{"compound": "hydrogenated amorphous SiCN with 21 atomic percent hydrogen (simulated as Si46N32C26H28)", "system": "one Cl2 molecule, lowest-energy site in one cell, centered 2.6 Å from the nearest atom of the pristine glass, shortest contact Cl–H 2.38 Å", "method": "rev-vdW-DF2 on r2SCAN+rVV10 geometries", "remark": "not checked against measurements; the glass is a bond-switching model; for the intact gas, which may also react with the glass", "insertion energy (from the gas phase, negative when bound) [eV]": -0.71}
{"compound": "zinc-blende carborundum", "system": "W incorporated on the C sublattice (WC), charge state +2, off-center W, free-carrier scattering neglected, defect concentration 1×10²⁰ cm⁻³", "method": "PBEsol (partly with r2SCAN force constants) + T-matrix and Boltzmann transport", "remark": "the same calculation in r2SCAN missed its lab check on dopants that give free carriers; the defect's scattering is probably a little low; may not be converged in the phonon mesh; from a small supercell, whose images affect the defect strongly", "κL (300 K, boundary MFP 20 nm) [W/m-K]": 25.2, "κL (300 K, boundary MFP 100 nm) [W/m-K]": 46.8, "κL (300 K, boundary MFP 1000 nm) [W/m-K]": 65.1}
{"compound": "gaseous Si(nPr)Cl", "system": "name: chloro(propyl)silicon", "method": "B2GP-PLYP-D3(BJ)//ωB97X-D3(BJ)", "remark": "not checked against measurements", "ionization energy without geometry relaxation [eV]": 8.56, "AIE [eV]": 8.10, "vertical electron affinity [eV]": 0.62, "VDE of the anion [eV]": 1.05}
{"compound": "wurtzite GaN with 50% Sc on the cation sublattice", "system": "(0001) film, 0% biaxial strain, Ga24Sc24N48 SQS cell, homogeneous polarization switching via the h-BN-like structure", "method": "PBEsol", "remark": "not checked against measurements", "polarisation switching barrier [meV per formula unit]": 157.8, "end-point energy difference of the switching path (final minus initial) at fixed dopant arrangement [meV per formula unit]": 1.5}
{"compound": "one Re atom on a free-standing pristine TaS2 monolayer with the trigonal prismatic 1H structure", "method": "rev-vdW-DF2", "remark": "not checked against measurements", "penetration barrier through the sheet from the landing site [eV]": 2.78}
{"compound": "perovskite (BaTiO3)_8 containing 4 substitutional Zr at Ti positions", "system": "one quasi-random cell, stress-free, space group Cc, pseudocubic axes a ≤ b ≤ c, single domain at 0 K and fixed strain", "method": "LDA", "remark": "the same calculation in r2SCAN+rVV10 missed its lab check; the cell is polar, so this may be a frozen ferroelectric's response", "mean static relative permittivity": 80.0, "zero-frequency relative permittivity along a": 70.8, "static permittivity εb": 84.6, "c-axis static dielectric constant": 84.6}
{"compound": "aqueous conversion of [Ag(C3H4N2)(H2O)3]⁺ (roughly tetrahedral, singlet, ligand bound by 1 ring N, protonated at ring N) to [Ag(C3H4N2)(H2O)]⁺ (linear, singlet, ligand bound by 1 ring N, protonated at ring N)", "system": "balanced by liquid water; ligand, in any protonation state: pyrazole", "method": "r2SCAN-D4/SMD//B3LYP-D4 with no outer waters", "remark": "not checked against measurements", "ΔG°(25 °C) [kJ/mol]": -11.5}
{"compound": "[La(HO2)(H2O)7]²⁺(aq) ⇌ [La(HO2)(OH)(H2O)6]⁺(aq) + H⁺(aq)", "system": "ligand, in any protonation state: peroxide", "method": "r2SCAN-D4/SMD//B3LYP-D4 with no outer waters and a literature proton hydration energy", "remark": "the same calculation in ωB97M-V/SMD missed its lab check; the method's mean absolute error on like measurements is 4.0 log units", "pKa (25 °C)": 12.7}
{"compound": "β-Si3N4(0001) with 6.0 F and 6.0 NH per nm², after replacing 1.3 N per nm² by 3 F each", "system": "removal of one surface atom as SiF4(g), 1.50 nm² cell", "method": "r2SCAN+rVV10", "remark": "not checked against measurements; a rebuilt layer, which a real surface needn't reach; an upper bound", "minimum removal energy over the sites sampled, any ligands coming from the surface [eV]": 3.90}
{"compound": "PhSH adsorbed on W(110), with half a layer of O in threefold hollows (2×1)", "system": "not dissociated, surface concentration 0.88E14 cm-2", "method": "rev-vdW-DF2", "remark": "not checked against measurements", "electronic adsorption energy ΔE_ads, exothermic negative [eV]": -1.18}
{"compound": "an extra Ag atom in hydrogenated amorphous silicon, with 10% H", "system": "mean over cells' lowest sites", "method": "HSE06 on r2SCAN geometries", "remark": "not checked against measurements; a learned potential made the glass", "(+/-) defect level above the top of the valence band [eV]": 0.84}
{"compound": "P42/nmc tetragonal Hf0.5Zr0.5O2, Gd on 12.5% of cation sites, compensating O vacancies on 3.12% of O sites", "system": "in-plane cell vectors of the polar phase's (001) plane scaled by +2% biaxial strain, own orientation of lowest energy, one special quasi-random Hf14Zr14Gd4O62 cell", "method": "PBEsol", "remark": "not checked against measurements; the tetragonal cell is distorted, and is tetragonal only on average", "shortest lattice parameter of the pseudocubic cell [Å]": 5.053, "intermediate pseudocubic lattice constant [Å]": 5.182, "long-axis lattice parameter of the pseudocubic cell [Å]": 5.362}
{"compound": "gas-phase dissociative electron attachment e⁻ + nBuNH2 → nPr + CH2NH2⁻", "system": "parent molecule: butylamine", "method": "PBE0-D3(BJ)//ωB97X-D3(BJ)", "remark": "not checked against measurements", "0 K thermochemical threshold energy [eV]": 3.99}
{"compound": "gaseous B(OH)2", "system": "name: dihydroxoboron", "method": "PBE0-D3(BJ)//ωB97X-D3(BJ)", "remark": "not checked against measurements", "ionization energy without geometry relaxation [eV]": 8.60, "AIE [eV]": 6.86, "vertical electron affinity [eV]": 0.12, "EA_adiab [eV]": 0.33, "VDE of the anion [eV]": 0.65}
{"compound": "AlN(10-10), with one NH2 on each top Al and one H on each top N, after adsorbing 1.1 HCl per nm²", "system": "reaction HCl(g) → HCl(surface, split or whole), A = 0.93 nm² per surface cell", "method": "HSE06//r2SCAN+rVV10", "remark": "not checked against measurements", "average reaction energy from zero to this coverage [eV]": -1.35}
{"compound": "Pca2₁ Hf0.5Zr0.5O2 with La on 6.25% and Ta on 6.25% of the cation sites", "system": "zero pressure, one Hf14Zr14La2Ta2O64 SQS", "method": "PBEsol", "remark": "not checked against measurements", "arithmetic mean of the Voigt and Reuss bulk moduli [GPa]": 204, "G_VRH [GPa]": 100}
{"compound": "Sc in place of Al paired with a vacancy of N at the 180° domain wall on (10-10) in wurtzite AlN", "system": "the zigzag inversion boundary IDB*, charge +1, defect at (0.333, 0.667, 0) and (0.667, 0.333, 0) of the non-polar parent's cell, one defect per 93 Å² of wall, wall moving held flat", "method": "r2SCAN+rVV10", "remark": "not checked against measurements", "DW migration barrier, defect-free, same wall area [eV]": 3.109}
{"compound": "pristine TiN(100)", "system": "reaction Ru(tmm)(CO)3 → Ru(tmm)(CO)2* + CO* (Ru(tmm)(CO)3 = tricarbonyl(trimethylenemethane)ruthenium) at a full inhibitor layer of ethanethiol (bound by EtSH → C2H5S* + ½ H2; 5.0 per nm²), slab cell with a surface area of 1.78 nm²", "method": "optB88-vdW//r2SCAN+rVV10", "remark": "not checked against measurements; a higher saddle may lie on the way; from a constrained structure, not a true saddle; its electronic state is in doubt", "barrier height measured from the adsorbed state [eV]": 1.85}
{"compound": "wurtzite AlN with 33.3% Y on the cation sublattice", "system": "(0001) film, biaxial strain ε = -1%, one quasi-random cation arrangement in an Al32Y16N48 cell", "method": "PBEsol", "remark": "not checked against measurements", "basal-plane static dielectric constant at fixed strain": 10.84, "static dielectric constant parallel to c at constant strain, ε∥^S": 13.88}
{"compound": "CH2CHCH2/Cu(111) adsorption system", "method": "rev-vdW-DF2", "d_min(C–Cu), adsorbate C to surface Cu [Å]": 2.10, "longest intra-adsorbate C-H bond length [Å]": 1.10, "longest intra-adsorbate C-C bond length [Å]": 1.42}
{"compound": "gaseous PH2(NH2)", "system": "name: aminophosphine", "method": "ωB97M-V without VV10//ωB97X-D3(BJ)", "remark": "not checked against measurements", "average static electronic dipole polarizability [Å^3]": 5.69}
{"compound": "c-elemental silicon", "system": "C interstitial next to the C interstitial (C_i–C_i), charge -1, spin 1/2, about Cs symmetry, nucleus: Si with 4 Si at 2.32 to 2.36 Å, 5.12 Å from the atom with the most spin, mean of 2 alike", "method": "DD-PBE0 on HSE06 geometries", "remark": "the isotropic part lacks core polarization", "Fermi-contact hyperfine coupling a for silicon-29 [MHz]": -18.0, "A_dip(²⁹Si) (A∥ = A_iso + 2A_dip) [MHz]": -1.81}
{"compound": "nitrogen vacancy near the Si3N4/Si(111) interface", "system": "layer: amorphous Si3N4, distance from interface 2: 2.2 Å, bonded atoms: 3 Si", "method": "HSE06", "remark": "one site in one model; this method missed its lab check", "Fermi-contact term A_iso for Si-29, atom of highest spin density, q = 0 [MHz]": -478.4}
{"compound": "aqueous cleavage of the Si-O bond of Si(OH)3-OB(OH)3⁻ (a cluster model of borosilicate glass) by HF with H3O⁺", "system": "3 extra explicit H2O, [preassociated etchant] = 1 M, associative mechanism", "method": "ωB97M-V/C-PCM//B3LYP-D4", "remark": "this method missed its lab check", "relative Gibbs energy of the pre-reactive complex (25 °C, separated reactants as zero) [kJ/mol]": -64.3, "free energy of the Si–F bond-forming transition state TS1 relative to the isolated reactants at 25 °C [kJ/mol]": -10.2, "relative free energy ΔG of the adduct IM1 at 25 °C (separated reactants taken as zero) [kJ/mol]": -22.2, "ΔG(separated reactants → adduct Int2) at 25 °C [kJ/mol]": -39.6, "G_rel of the 3rd TS (H transfer, T = 25 °C, zero at separated reactants) [kJ/mol]": -33.5, "Gibbs energy of the third reaction intermediate (adduct) minus the summed Gibbs energies of the individual reactants at 25 °C [kJ/mol]": -32.8}
{"compound": "bare monoclinic HfO2(-111)", "system": "reaction Hf* + ZrCl4(g) → [1 Zr in Hf's place]* + HfCl4(g) at a top Hf atom (originally bonded to 6 O), 1.31 nm² cell", "method": "ωB97M-V//r2SCAN+rVV10", "remark": "not checked against measurements", "reaction energy for the conversion step [eV]": -0.03}
{"compound": "Ni(EtCp) adsorbed on Si-terminated NiSi2(111)", "method": "rev-vdW-DF2", "remark": "this method missed its lab check", "formation energy referenced to solid Ni and gas-phase CH4 and H2 [eV]": 5.55}
{"compound": "gaseous In(OH)3", "system": "name: trihydroxoindium", "method": "r2SCAN-D4//ωB97X-D3(BJ)", "remark": "not checked against measurements", "ionization energy without geometry relaxation [eV]": 10.40, "AIE [eV]": 10.09, "vertical electron affinity [eV]": 0.52, "EA_adiab [eV]": 1.42, "VDE of the anion [eV]": 2.45}
{"compound": "one W atom on free-standing monolayer 1H-WS2 with two neighbouring empty S columns", "system": "at the transition state for passing through", "method": "r2SCAN+rVV10", "ΔE_def(sheet) [eV]": 5.22}
{"compound": "S-for-Si substitution at the (101) twin interface in MnP-type NiSi", "system": "solute on the Si site 0.3 Å away from the interface plane, boundary area of 1.01 nm² per solute atom", "method": "r2SCAN", "remark": "not checked against measurements", "solute segregation energy, referenced to a substitutional site in bulk NiSi (negative values favour segregation) [eV]": -0.31}
{"compound": "parallel heterobilayer of ZrSe2 on GaSe with AbbA CaB stacking", "system": "stacking listed bottom to top, anions in uppercase, layers strained to a common in-plane lattice constant", "method": "r2SCAN+rVV10", "remark": "not checked against measurements", "highest valence-band energy minus the top-side vacuum energy, at 0.18 of the way from the Γ point to the K point [eV]": -5.898, "wavefunction weight on layer 1 from the bottom at the valence band edge Ev [%]": 85, "wavefunction weight on layer 2 from the bottom at the valence band edge Ev [%]": 15, "EC(M) − E_vac,top [eV]": -5.194, "layer-resolved CBM weight (layer 1, numbered bottom to top) [%]": 1, "layer-resolved CBM weight (layer 2, numbered bottom to top) [%]": 99}
{"compound": "interstitial C near the interfaces of SiO2 on 4H-SiC(0001) and (000-1)", "system": "0.9 Å into the amorphous SiO2 from interface 1, the Si face, (0001), of 4H-SiC against SiO2, bonded to 1 C + 1 O + 1 Si at charge +2, bonded to 1 C + 2 Si at charge -2", "method": "r2SCAN", "remark": "one site in one model; the defect moves or rebonds away from this site; the same calculation in HSE06 missed its lab check", "U_eff = E(q+1) + E(q−1) − 2E(q) at q = +1 [eV]": 0.82, "U_eff = E(q+1) + E(q−1) − 2E(q) at q = 0 [eV]": 0.71, "U_eff = E(q+1) + E(q−1) − 2E(q) at q = -1 [eV]": 0.82}
{"compound": "amorphous In-Zn oxide (In:Zn = 1:2)", "system": "Zn atom (bonded to 4 O; 3.80 Å from the defect) at interstitial H (charge -1; as H on metal; nearest metals Zn at 1.7 Å, Zn at 1.8 Å, In at 2.1 Å, Zn at 3.1 Å and Zn at 3.7 Å)", "method": "r2SCAN", "remark": "not checked against measurements; a learned potential made the glass; usually not the lowest form at this charge; without the cell's charged background, about 0.2 eV higher per unit of positive charge; with the core hole its sign may differ", "initial-state ΔBE(Zn 1s) vs. the Zn mean in the defect-free film [eV]": -0.21, "change in the atom's initial-state Zn 1s binding energy on introducing the defect [eV]": -0.14}